Calculated properties

1. CuGe5Mn10 (space group I422, tetragonal): r2SCAN meta-GGA net magnetic moment 0.00 μB/atom
2. Ag12Zn3Ga (space group P4/mmm): r2SCAN meta-GGA resistivity times mean free path along worst axis 11.2 ×10⁻¹⁶ Ω m²
3. CuIrSr2 (space group R3m, rhombohedral): r²SCAN+rVV10 shear modulus 13.3 GPa, Young's modulus 35.0 GPa, Poisson ratio 0.32, density 5.87 g/cm³, hydrostatic bulk modulus 27.8 GPa, universal anisotropy index 5.5
4. Ac2LaNa3Te6 (space group C2/m, monoclinic): r²SCAN+rVV10 mean electron effective mass 0.48 m_e
5. Ga2Nb2Y (space group I4/mmm, tetragonal): r2SCAN meta-GGA mean Bader charge (Y) 1.65 e, mean Bader charge (Nb) 0.32 e, mean Bader charge (Ga) -1.14 e
6. InMn8Ti3 (space group Cm, monoclinic): r2SCAN meta-GGA net magnetic moment 0.00 μB/atom
7. Na2LiTaSe4 (space group P-42m): r²SCAN+rVV10 shifted to the HSE06 gap refractive index at 589 nm (across c) 1.94, refractive index at 589 nm (along c) 1.98
8. B2Co2Sm (space group I4/mmm, tetragonal): r2SCAN meta-GGA nearest neighbours (Co–B) 1.98 Å, nearest neighbours (Sm–B) 2.96 Å
9. InSbTi6 (space group Pm-3, cubic): r2SCAN meta-GGA sizes of spin moments (with spin-orbit coupling, Ti) 0.80 μB, net spin moment (with spin-orbit coupling) 6.78 μB per formula unit
10. Ba2N2S (space group C2/c, monoclinic): r²SCAN+rVV10 mean Bader charge (Ba) 1.43 e, mean Bader charge (N) -0.70 e, mean Bader charge (S) -1.46 e
11. caesium zinc phosphate (space group Pna2_1, orthorhombic): r2SCAN meta-GGA gap slope with pressure 77.6 meV/GPa, calculated gap slope with log volume -3.60 eV, calculated least direct gap slope with log volume -3.60 eV, hydrostatic bulk modulus 46.4 GPa
12. Cl8Ga2RbTl (space group R-3, rhombohedral): r²SCAN+rVV10 energy above hull 5 meV/atom, cohesive energy 3.25 eV/atom, density 3.39 g/cm³, formation energy with spin-orbit coupling -1.584 eV/atom
13. BiCu5S4 (space group Pmmn, orthorhombic): r2SCAN meta-GGA band centre from the valence band top (filled shells, S 3p) -4.36 eV
14. Cu2Si (space group P-62m): r2SCAN meta-GGA elastic constant (C11) 254 GPa, elastic constant (C12) 127 GPa, elastic constant (C13) 96.8 GPa, elastic constant (C33) 221 GPa, elastic constant (C44) 21.9 GPa
15. Bi2GeHf6 (space group P-62m, hexagonal): r2SCAN meta-GGA mean Bader basin volume (Hf) 18.4 Å³, mean Bader basin volume (Ge) 22.8 Å³, mean Bader basin volume (Bi) 31.4 Å³
16. AlGe2Pd8 (space group Immm, orthorhombic): r2SCAN meta-GGA electrons per atom (filled shells, Pd 4d) 9.3, band centre from the Fermi level (filled shells, Pd 4d) -3.06 eV, electrons per atom (filled shells, Al 3p) 1.9, band centre from the Fermi level (filled shells, Al 3p) -3.98 eV, electrons per atom (filled shells, Ge 4s) 1.4, band centre from the Fermi level (filled shells, Ge 4s) -9.32 eV